1. tetragonal SnPt9Zr2 (P4/mmm): r²SCAN bulk resistivity times mean free path along the axis where the product is largest 85.9 ×10⁻¹⁶ Ω m²
2. Hf3MnCo2 (P4/mmm): r²SCAN bulk resistivity times mean free path along the axis where the product is largest 15.1 ×10⁻¹⁶ Ω m², spin polarization of the current 30 %
3. Dy-123 (DyBCO): r²SCAN bulk resistivity times mean free path along the axis where the product is largest 649 ×10⁻¹⁶ Ω m²
4. tetragonal InPd5Te (P4/mmm): r²SCAN bulk resistivity times mean free path along the axis where the product is largest 19.8 ×10⁻¹⁶ Ω m²
5. triclinic Cu2CoFe3P6O24 (P1): r2SCAN+U bulk resistivity times mean free path along the axis where the product is largest 357 ×10⁻¹⁶ Ω m², spin polarization of the current 91 %
6. Sc5Au4Al (P4/mmm): r²SCAN bulk resistivity times mean free path along the axis where the product is largest 18.6 ×10⁻¹⁶ Ω m²
7. monoclinic BiGaY4 (C2/c): r²SCAN bulk resistivity times mean free path along the axis where the product is largest 55.4 ×10⁻¹⁶ Ω m², spin polarization of the current -1 %
8. Ca2LaCu6 (P6/mmm): r²SCAN bulk resistivity times mean free path along the axis where the product is largest 16.1 ×10⁻¹⁶ Ω m²
9. monoclinic Ga3Pd2Sr2 (C2/m): r²SCAN bulk resistivity times mean free path along the axis where the product is largest 28.2 ×10⁻¹⁶ Ω m²
10. CaPd5Ga2 (Immm): r²SCAN bulk resistivity times mean free path along the axis where the product is largest 26.4 ×10⁻¹⁶ Ω m²
11. monoclinic Ga2In2Mg3 (C2/m): r²SCAN bulk resistivity times mean free path along the axis where the product is largest 17.9 ×10⁻¹⁶ Ω m²
12. tetragonal Ag2Pd5Mn (I4/mmm): r²SCAN bulk resistivity times mean free path along the axis where the product is largest 15.0 ×10⁻¹⁶ Ω m², spin polarization of the current 39 %
13. Sr2Cu3AgGe4 (P-4m2): r²SCAN bulk resistivity times mean free path along the axis where the product is largest 17.7 ×10⁻¹⁶ Ω m²
14. orthorhombic GaGd2Ge (Amm2): r²SCAN bulk resistivity times mean free path along the axis where the product is largest 48.7 ×10⁻¹⁶ Ω m², spin polarization of the current 54 %
15. tetragonal NiWSrP2 (I-4m2): r²SCAN bulk resistivity times mean free path along the axis where the product is largest 24.9 ×10⁻¹⁶ Ω m²
16. hexagonal Al6TiSc (P-6m2): r²SCAN bulk resistivity times mean free path along the axis where the product is largest 23.5 ×10⁻¹⁶ Ω m²
17. monoclinic CuFeLa3 (C2/m): r²SCAN bulk resistivity times mean free path along the axis where the product is largest 35.1 ×10⁻¹⁶ Ω m², spin polarization of the current 3 %
18. tetragonal Zn2Y5Sb (I4/mcm): r²SCAN bulk resistivity times mean free path along the axis where the product is largest 41.1 ×10⁻¹⁶ Ω m²
19. hexagonal In6ZnSb2 (P-62m): r2SCAN+rVV10 bulk resistivity times mean free path along the axis where the product is largest 16.2 ×10⁻¹⁶ Ω m²
20. tetragonal NbZr2HfN (P4/mmm): r²SCAN bulk resistivity times mean free path along the axis where the product is largest 12.0 ×10⁻¹⁶ Ω m²
21. hexagonal Al3FeTi3Ge2 (P-62m): r²SCAN bulk resistivity times mean free path along the axis where the product is largest 92.3 ×10⁻¹⁶ Ω m²
22. tetragonal In3PdRh2 (P4/mmm): r²SCAN bulk resistivity times mean free path along the axis where the product is largest 15.8 ×10⁻¹⁶ Ω m²
23. rhombohedral Ir2Co3 (R-3m): r²SCAN bulk resistivity times mean free path along the axis where the product is largest 10.1 ×10⁻¹⁶ Ω m², spin polarization of the current 24 %
24. tetragonal ZnCoZr6 (I4/mmm): r²SCAN bulk resistivity times mean free path along the axis where the product is largest 29.7 ×10⁻¹⁶ Ω m², spin polarization of the current -11 %